Calculated properties

vdW-DF-C09 run on WMoS2Se2 (space group P3m1), +1.5% isotropic strain within the (0001) plane finished: direction-averaged hole mass mh (harmonic mean) = 0.691 m_e